r²SCAN+rVV10 gives Li$_{2}$MgBr$_{4}$ (Cmmm, no. 65) an atomic volume of 23.0 Å³ per atom.

HSE06+D3 predicts that Cs$_{4}$TaAsS$_{3}$ (P2$_{1}$, no. 4) has an atomic volume of 35.6 Å³ per atom.

PBEsol gives Cs$_{7}$LaIr$_{6}$O$_{21}$ (P6$_{3}$/mmc, no. 194) an atomic volume of 17.3 Å³ per atom.

HSE06 gives Cd$_{5}$OS$_{4}$ (I-4m2, no. 119) an atomic volume of 23.3 Å³ per atom.

HSE06 predicts that Ru$_{4}$Ge$_{3}$Si (R3, no. 146) has an atomic volume of 13.8 Å³ per atom.

r²SCAN gives GdTiNbO$_{6}$ (P2$_{1}$/c, no. 14) an atomic volume of 12.0 Å³ per atom.

HSEsol predicts that Mg$_{6}$Zn$_{7}$InTe$_{7}$Se$_{7}$ (P1, no. 1) has an atomic volume of 27.4 Å³ per atom.

r²SCAN predicts that CuInTiS$_{4}$ (Imma, no. 74) has an atomic volume of 19.4 Å³ per atom.

r²SCAN predicts that Fe3AlSi2P (Pmma) has an atomic volume of 11.3 Å³ per atom.

r²SCAN predicts that Ni$_{2}$PtCuSi$_{4}$ (Pm, no. 6) (no spin) has an atomic volume of 13.1 Å³ per atom.

r²SCAN+rVV10 predicts that Tl$_{2}$InAlP$_{4}$ (I-4, no. 82) has an atomic volume of 24.8 Å³ per atom.

PBEsol gives Ca$_{3}$Hf$_{5}$C$_{5}$O$_{3}$ (P4/mmm, no. 123) an atomic volume of 12.7 Å³ per atom.

r²SCAN predicts that Ac$_{3}$GeSe$_{2}$ (Immm, no. 71) has an atomic volume of 33.0 Å³ per atom.

r²SCAN+rVV10 gives GeOsS (P2$_{1}$/c, no. 14) an atomic volume of 16.0 Å³ per atom.

r²SCAN gives K6HgPt(HSO3)2(SO3)2Cl4 (P1) an atomic volume of 19.1 Å³ per atom.

r²SCAN predicts that La$_{2}$Mn$_{3}$O$_{9}$ (P-3c1, no. 165) has an atomic volume of 11.4 Å³ per atom.